First-principles data

Task: estimate the r²SCAN result for the (11-20) surface of LaIrCoO6 [P312] (7.6 Å film) (remark: doubtful: the run may have ended in a false, metastable or unconverged electronic or spin state).
Answer: workfunction 5.81 eV

Task: estimate the rev-vdW-DF2 result for the (11-20) surface of AgAuCuSn [P3m1] (8.4 Å film).
Answer: workfunction 4.69 eV

Q: What does r²SCAN give for the (100) facet of CaCo<sub>2</sub>SiP [I4mm] (3.8 Å thick film)?
A: The workfunction is 4.01 eV.

Q: What does HSE give for the (010) facet of CoPTe [P2<sub>1</sub>/c] (8.7 Å thick film) (remark: doubtful: the run may have ended in a false, metastable or unconverged electronic or spin state)?
A: The workfunction is 4.72 eV.

Task: estimate the AM05 result for the (100) facet of ZrAuAl<sub>2</sub> [Cmcm] (10.2 Å thick film).
Answer: workfunction 3.97 eV

Q: What does HSE give for the (001) facet of Y<sub>2</sub>Al<sub>3</sub>Si<sub>2</sub> [C2/m] (6.4 Å thick film)?
A: The workfunction is 3.47 eV.

Task: estimate the vdW-DF-cx result for a (001) film of NiSi (about 8 Å thick).
Answer: workfunction 4.54 eV

Task: estimate the GGA-PBEsol result for the (110) surface of Hf5NbRh4 [P4/mmm] (9.3 Å film).
Answer: workfunction 4.10 eV

Task: estimate the vdW-DF3-opt2 result for the (10-11) surface of Hf6Zn7 [R-3m] (13.3 Å film).
Answer: workfunction 4.00 eV

Q: What does r²SCAN give for the (110) facet of Fe<sub>6</sub>Co [I4/mmm] (9.9 Å thick film)?
A: The workfunction is 4.94 eV.

Q: What does r2SCAN+SOC give for the (100) facet of Sc<sub>4</sub>AsTe<sub>3</sub> [I4/mmm] (5.7 Å thick film)?
A: The workfunction is 3.51 eV.

Task: estimate the WC result for the (010) facet of CoCu<sub>3</sub> [C2/m] (7.4 Å thick film).
Answer: workfunction 4.17 eV